DFT results

We ran hybrid DFT (HSE06) on C on O's site in monoclinic HfO2 [P21/c] (charge +1, spin 1/2, on the O site with 3 Hf at a mean 2.08 Å, about C1 symmetry, nucleus: Hf with 7 O at 2.04 to 2.24 Å, 3.14 Å from the atom with the most spin) (remark: the isotropic part lacks core polarization) and found that its isotropic ¹⁷⁷Hf hyperfine coupling a is 25.8 MHz and its axial ¹⁷⁷Hf hyperfine coupling b (A∥ = a + 2b) is 1.73 MHz.